[r2SCAN+rVV10 with HSE06 band edges] vertical BiBrTe/HfNBr heterostructure of monolayers (remark: this method failed a lab check: barrier for holes): barrier height for holes going from HfNBr to BiBrTe = -1.09 eV
[r2SCAN with hybrid band edges] amorphous Ta0.5Tb0.5O1.71N0.19 on 4H-SiC (remark: a learned potential made the glass; this method failed a lab check: barrier for electrons; 4f levels left out): barrier height for electrons going from 4H-SiC to Ta0.5Tb0.5O1.71N0.19 = 0.176 eV
[r2SCAN+rVV10 with HSE06 band edges] Fm-3m CaS(100) on C2/c ZrMo2O8(001): barrier height for holes going from CaS to ZrMo2O8 = 2.94 eV, barrier height for electrons going from ZrMo2O8 to CaS = 2.01 eV
[DFT (r2SCAN)] a-SiO2/a-HfO2 (oxide layer: 75% Ba + 25% Ac) (remark: a learned potential made the glass): Vth shift = -1.21 V, additional thickness = 3.16 Å, formation energy E_f per cation (crystalline oxide reference) = -1.26 eV
[DFT (r2SCAN)] Hf3Si (P42/n): net magnetic moment μ = 0.0 μB per atom
[r2SCAN+rVV10] tetragonal Ca2ZnN2 (001) covered by cubic KI (100): work of separation = 0.337 J/m2, shortest interatomic distance across the interface = 3.04 Å, interface dipole (ID) = 0.452 eV
[r2SCAN+rVV10 with HSE06 band edges] SiO2 (110) (I-42d)/cubic ZnS (110): barrier height for holes going from SiO2 to ZnS = -2.78 eV, barrier height for electrons going from ZnS to SiO2 = 1.64 eV [experimental value: the interface of SiO2 with ZnS: valence band offset 2.8 eV (ZnS's edge is the higher, (111) face)]
[r2SCAN+rVV10 with HSE06 band edges] cubic SrO (100) covered by cubic ThN (100), lattice match 2 (remark: this method failed a lab check: a barrier's change between two metals on one substrate): Schottky barrier to the conduction band = 0.649 eV, Schottky barrier to the valence band = 4.13 eV
[r2SCAN with hybrid band edges] GaN with an Al0.5Sr0.5O0.76N0.33 overlayer (remark: a learned potential made the glass; this method failed a lab check: barrier for electrons): barrier height for electrons going from GaN to Al0.5Sr0.5O0.76N0.33 = 1.32 eV
[r2SCAN+rVV10] tetragonal MgSb2O6 (100) covered by cubic Au (100) (remark: this method failed a lab check: work of separation): work of separation = 0.830 J/m2
[r2SCAN+rVV10] orthorhombic SrZrO3 (001) covered by hexagonal MgB2 (10-10) (remark: this method failed a lab check: work of separation): work of separation = 2.50 J/m2
[DFT (r2SCAN)] HfTaC (R-3m): V/N = 15 Å³ per atom
[r2SCAN with HSE06 band edges] IrGe/Si (111) Schottky contact: Schottky barrier to the conduction band = 0.690 eV, Schottky barrier to the valence band = 0.429 eV
[r2SCAN+rVV10 with HSE06 band edges] ML MoSSe (S side down)/Pt (110) (remark: this method failed a lab check: a barrier's change between two contacts, against spectra): Schottky barrier to the conduction band = 0.755 eV, Schottky barrier to the valence band = 1.19 eV
[r2SCAN+rVV10] cubic MgO (100) covered by cubic Fe (110), lattice match 2 (remark: this method failed a lab check: work of separation): work of separation = 0.929 J/m2
[DFT (r2SCAN)] Zr3P (I-4), (130) surface plane: vacuum work function = 3.2 eV
[r2SCAN+rVV10] Pm-3m VTc(110) on R-3c InF3(10-14) (remark: this method failed a lab check: work of separation): work of separation = 2.46 J/m2
[r2SCAN+rVV10] hexagonal CdBr2 (0001) [4H polytype] covered by cubic LaBi (100): shortest interatomic distance across the interface = 3.48 Å, interface dipole (ID) = -0.0992 eV
[hybrid DFT (HSE06)] CaLuThB3N6 (P-1): calculated direct gap Eg^dir = 3.20 eV, calculated band-gap energy (incl. SOC) = 3.13 eV
[r2SCAN+rVV10] P63/mmc V2AlC(0001) on F-43m BAs(110) (remark: this method failed a lab check: work of separation): work of separation = 3.59 J/m2
[r2SCAN+rVV10] cubic CaO (100) covered by cubic TmIn3 (100): shortest interatomic distance across the interface = 2.16 Å, interface dipole (ID) = 2.48 eV
[r2SCAN+rVV10 with HSE06 band edges] HfS2 on WSeS: barrier height for electrons going from WSeS to HfS2 = -0.863 eV
[r2SCAN+rVV10 with HSE06 band edges] Fm-3m CaSe(100) on R-3m KHoS2(0001), fit 2 (remark: 4f levels left out): barrier height for holes going from CaSe to KHoS2 = -2.21 eV, barrier height for electrons going from KHoS2 to CaSe = -2.55 eV
[HSE06 + SOC] Al0.625Ga0.375N/In0.125Al0.625Ga0.25N on AlN(0001) (remark: this method failed a lab check: barrier for holes): barrier height for holes going from Al0.625Ga0.375N to In0.125Al0.625Ga0.25N = -0.321 eV